Computed values

* VOClBr (space group Imm2, orthorhombic): PBE+D3(BJ) V/N 19.5 Å³ per atom